Sc2TeS (space group R3m), -2% biaxial strain in the (11-20) plane by r2SCAN meta-GGA => lattice constant c 19.76 Å, density 5.036 g/cm³, mean distance to the nearest neighbour 2.631 Å, shortest distance from S to its first shell of neighbours 2.523 Å, longest distance from S to its first shell of neighbours 2.619 Å, strain normal to the (11-20) plane 1.466 %
Na2LiTaS4 (space group P-42m), -1% uniaxial strain along [100] by HSE06 hybrid DFT => lattice constant c 6.115 Å, density 2.081 g/cm³, mean distance to the nearest neighbour 2.444 Å, shortest distance from Li to its first shell of neighbours 2.502 Å, longest distance from Li to its first shell of neighbours 2.502 Å, mean transverse strain 0.072 %
Ti-Mo-Ni-Pt compound Ti8Mo2NiPt (space group I4/mmm, tetragonal), (100) biaxial strain, ε = +0.75% by DFT (PBEsol) => lattice constant c 18.96 Å, density 7.462 g/cm³, mean distance to the nearest neighbour 2.658 Å, shortest distance from Ti to its first shell of neighbours 2.654 Å, longest distance from Ti to its first shell of neighbours 3.239 Å, strain normal to the (100) plane -0.850 %
wurtzite BP (space group P63mc), +1% biaxial strain in the (10-10) plane by r2SCAN meta-GGA => lattice constant c 5.343 Å, density 2.927 g/cm³, mean distance to the nearest neighbour 1.960 Å, shortest distance from B to its first shell of neighbours 1.960 Å, longest distance from B to its first shell of neighbours 1.998 Å, strain normal to the (10-10) plane -0.173 %; vs experiment: unstrained BP (cubic, F-43m): density = 2.97 g/cm³ (theoretical density)
Be1 Cu2 S4 Si1 (space group I-42m, tetragonal), (100) biaxial strain, ε = +2% by r2SCAN meta-GGA => lattice constant c 10.81 Å, density 3.596 g/cm³, mean distance to the nearest neighbour 2.194 Å, shortest distance from Si to its first shell of neighbours 2.165 Å, longest distance from Si to its first shell of neighbours 2.165 Å, strain normal to the (100) plane -2.243 %
C1 O2 (space group P42/mnm, tetragonal) by HSE06+D3 => lattice constant c 4.818 Å, density 1.613 g/cm³, mean distance to the nearest neighbour 1.162 Å, shortest distance from O to its first shell of neighbours 1.162 Å, longest distance from O to its first shell of neighbours 1.162 Å; vs experiment: C1 O2 (solid, Pa-3): density = 1.565 g/cm³ (193 K)
wurtzite MgSe (space group P63mc), -1.5% biaxial strain in the (10-10) plane by HSE06 hybrid DFT => lattice constant c 6.711 Å, density 3.300 g/cm³, mean distance to the nearest neighbour 2.563 Å, shortest distance from Mg to its first shell of neighbours 2.563 Å, longest distance from Mg to its first shell of neighbours 2.572 Å, strain normal to the (10-10) plane 1.543 %; vs experiment: unstrained MgSe (hexagonal, P63mc): a = 4.145, c = 6.723 Å; unstrained MgSe (rock salt, Fm-3m): density = 4.2 g/cm³
ordered In0.5Al0.5P0.25As0.75 (space group P3m1, trigonal), (10-10) biaxial strain, ε = -1.2% by HSE06 hybrid DFT => lattice constant c 13.39 Å, density 4.564 g/cm³, mean distance to the nearest neighbour 2.457 Å, shortest distance from Al to its first shell of neighbours 2.356 Å, longest distance from Al to its first shell of neighbours 2.500 Å, strain normal to the (10-10) plane 0.836 %
C1 Ge3 Sn2 (space group P3m1, trigonal), (10-10) biaxial strain, ε = +1.2% by r2SCAN meta-GGA => lattice constant c 10.01 Å, density 5.666 g/cm³, mean distance to the nearest neighbour 2.307 Å, shortest distance from Ge to its first shell of neighbours 2.008 Å, longest distance from Ge to its first shell of neighbours 2.563 Å, strain normal to the (10-10) plane -0.737 %
zirconium niobium antimonide (ZrNbSb) (space group I4/mmm, tetragonal), (100) biaxial strain, ε = +2% by r2SCAN meta-GGA => lattice constant c 15.29 Å, density 7.906 g/cm³, mean distance to the nearest neighbour 2.914 Å, shortest distance from Sb to its first shell of neighbours 2.905 Å, longest distance from Sb to its first shell of neighbours 2.976 Å, strain normal to the (100) plane -2.904 %
CoPt8 (space group I4/mmm), at 15 GPa by r2SCAN meta-GGA => lattice constant c 3.834 Å, mean distance to the nearest neighbour 2.672 Å, shortest distance from Co to its first shell of neighbours 2.683 Å
Al2 Se2 Te1 (space group I41md, tetragonal), uniaxial strain ∥ [100]: -4.5% by r2SCAN meta-GGA => lattice constant c 10.91 Å, density 4.009 g/cm³, mean distance to the nearest neighbour 2.444 Å, shortest distance from Te to its first shell of neighbours 2.546 Å, longest distance from Te to its first shell of neighbours 2.571 Å, mean transverse strain 0.866 %
La-Cu-Ga compound LaCu2Ga3 (space group P6/mmm, hexagonal), (10-10) biaxial strain, ε = -1.6% by r2SCAN meta-GGA => lattice constant c 4.037 Å, density 7.744 g/cm³, mean distance to the nearest neighbour 2.638 Å, shortest distance from Cu to its first shell of neighbours 2.533 Å, longest distance from Cu to its first shell of neighbours 2.585 Å, strain normal to the (10-10) plane 1.540 %
1T-PtS2, (10-10) biaxial strain, ε = +3% by HSE06+D3 => lattice constant c 5.326 Å, density 7.353 g/cm³, mean distance to the nearest neighbour 2.366 Å, shortest distance from S to its first shell of neighbours 2.366 Å, longest distance from S to its first shell of neighbours 2.388 Å; vs experiment: unstrained PtS2 (CdI2 type, P-3m1): c = 5.019 Å; unstrained PtS2 (hexagonal, P-3m1): density = 7.66 g/cm³ (powder)
silver lead bromide (AgPbBr3) (space group Pm, monoclinic), (001) biaxial strain, ε = -1.2% by r2SCAN meta-GGA (remark: doubtful: two programs disagree under PBEsol) => lattice constant c 7.497 Å, mean distance to the nearest neighbour 2.811 Å, shortest distance from Br to its first shell of neighbours 2.658 Å, longest distance from Br to its first shell of neighbours 3.088 Å, strain normal to the (001) plane 1.606 %
Cd1 Ge1 Rb2 S4 (space group I-4, tetragonal) by r2SCAN meta-GGA (remark: doubtful: two programs disagree under PBEsol) => lattice constant c 8.477 Å
scheelite SrWO4, uniaxial strain ∥ [110]: -1.5% by r2SCAN meta-GGA => lattice constant c 11.98 Å, density 6.369 g/cm³, mean distance to the nearest neighbour 1.916 Å, shortest distance from W to its first shell of neighbours 1.783 Å, longest distance from W to its first shell of neighbours 1.787 Å, mean transverse strain 0.457 %; vs experiment: unstrained SrWO4 (scheelite, I41/a): a = 5.408, c = 11.932 Å; unstrained SrWO4 (tetragonal, I41/a): density = 6.372 g/cm³ (X-ray)
Sn5S2Se2Te (space group R3m), -1.2% biaxial strain in the (10-10) plane by r2SCAN meta-GGA => lattice constant c 53.01 Å
C1 Se2 (space group Cmce, orthorhombic), external pressure of 3 GPa by HSE06+D3 => lattice constant c 8.858 Å, density 3.918 g/cm³, mean distance to the nearest neighbour 1.686 Å, shortest distance from C to its first shell of neighbours 1.686 Å, longest distance from C to its first shell of neighbours 1.686 Å, change in volume -27.41 %
silver copper aluminum sulfide (AgCu2AlS4) (space group I-42m, tetragonal) by r2SCAN meta-GGA (remark: doubtful: two programs disagree under PBEsol) => lattice constant c 10.39 Å, mean distance from the Al site to its 4 nearest neighbours 2.259 Å
cesium gold zirconium fluoride (CsAuZrF6) (space group C2, monoclinic) by DFT (PBEsol) (remark: doubtful) => lattice constant c 5.953 Å
Mg-Au-In compound Mg3Au2In (space group P4/mmm, tetragonal) by r2SCAN meta-GGA (remark: doubtful: two programs disagree under PBEsol) => lattice constant c 10.97 Å
ordered Mg0.5Zn0.5O (space group P-6m2, hexagonal), (10-10) biaxial strain, ε = +1% by r2SCAN meta-GGA => lattice constant c 4.319 Å, density 4.494 g/cm³, mean distance to the nearest neighbour 2.001 Å, shortest distance from Mg to its first shell of neighbours 2.000 Å, longest distance from Mg to its first shell of neighbours 2.159 Å, strain normal to the (10-10) plane -1.235 %
Ag-Al compound Ag5Al (space group P4/mmm, tetragonal), uniaxial strain ∥ [100]: +1.5% by r2SCAN meta-GGA => lattice constant c 11.79 Å, density 9.244 g/cm³, mean distance to the nearest neighbour 2.827 Å, shortest distance from Ag to its first shell of neighbours 2.764 Å, longest distance from Ag to its first shell of neighbours 2.957 Å, mean transverse strain -0.615 %
C1 Ge1 Si10 (space group P3m1, trigonal), (11-20) biaxial strain, ε = +0.75% by r2SCAN meta-GGA => lattice constant c 18.59 Å, density 2.672 g/cm³, mean distance to the nearest neighbour 2.251 Å, shortest distance from C to its first shell of neighbours 1.917 Å, longest distance from C to its first shell of neighbours 1.917 Å, strain normal to the (11-20) plane -0.479 %
scheelite-type CaMoO4 (space group I41/a), -1.5% uniaxial strain along [110] by HSE06 hybrid DFT => lattice constant c 11.50 Å, density 4.247 g/cm³, mean distance to the nearest neighbour 1.876 Å, shortest distance from Mo to its first shell of neighbours 1.760 Å, longest distance from Mo to its first shell of neighbours 1.764 Å, mean transverse strain 0.456 %; vs experiment: unstrained CaMoO4 (powellite, I41/a): density = 4.23 g/cm³ (specific gravity of mineral); unstrained CaMoO4 (scheelite, I41/a): a = 5.226, c = 11.43 Å (298 K, X-ray diffraction)
BaPbI (space group R-3m), +1% uniaxial strain along [11-20] by r2SCAN+D3(BJ) => lattice constant c 36.91 Å, density 5.939 g/cm³, mean distance to the nearest neighbour 3.316 Å, shortest distance from Ba to its first shell of neighbours 3.419 Å, longest distance from Ba to its first shell of neighbours 3.540 Å, mean transverse strain -0.383 %
Be1 Cd3 S3 Te1 (space group R3m, rhombohedral) by HSE06 hybrid DFT (remark: doubtful: two programs disagree under PBEsol) => lattice constant c 10.23 Å
Cl2 F1 Rb1 (space group P4/mmm, tetragonal), uniaxial strain ∥ [100]: +1% by HSE06 hybrid DFT => lattice constant c 7.003 Å, density 2.593 g/cm³, mean distance to the nearest neighbour 2.344 Å, shortest distance from Cl to its first shell of neighbours 2.029 Å, longest distance from Cl to its first shell of neighbours 2.029 Å, mean transverse strain -0.205 %
In3GaAlN5 (space group R3m), +3% biaxial strain in the (10-10) plane by r2SCAN meta-GGA => lattice constant c 42.98 Å, density 5.993 g/cm³, mean distance to the nearest neighbour 2.026 Å, shortest distance from Ga to its first shell of neighbours 1.954 Å, longest distance from Ga to its first shell of neighbours 2.070 Å, strain normal to the (10-10) plane -2.324 %
potassium copper selenide (KCu3Se2) (space group P-3m1, trigonal) by r2SCAN meta-GGA (remark: doubtful: two programs disagree under PBEsol) => lattice constant c 6.512 Å, mean distance from the K site to its 6 nearest neighbours 3.362 Å
lithium bismuth titanium oxide (LiBiTi2O6) (space group P4mm, tetragonal) by r2SCAN meta-GGA (remark: doubtful) => lattice constant c 4.520 Å